LaPd2Ga (11-20) surface (R-3m, rhombohedral), 8.8 Å film by rev-vdW-DF2 -> mean density of states in a window of roughly ±0.2 eV centred on EF 0.641 states/eV per atom
CrIr2Rh (100) surface (I4/mmm, tetragonal), 5.7 Å film by DFT-PBEsol -> mean density of states in a window of roughly ±0.2 eV centred on EF 1.348 states/eV per atom, spin polarisation of the electronic states near the Fermi level 10.74 %, maximum local spin moment 2.583 μ_B
LaFeSn3 (I4mm) by DFT-PBEsol -> mean density of states in a window of roughly ±0.2 eV centred on EF 0.556 states/eV per atom, shear modulus (VRH average) 37.45 GPa, E_Hill 97.59 GPa, c11 149.8 GPa, c12 44.78 GPa, c13 57.98 GPa
Ta3WMn2, (101) film, about 12 Å thick ({310} on the underlying cubic axes), with Fe for the outermost Mn by DFT-r2SCAN -> mean density of states in a window of roughly ±0.2 eV centred on EF 0.604 states/eV per atom, spin polarisation of the electronic states near the Fermi level -3.62 %, maximum local spin moment 2.932 μ_B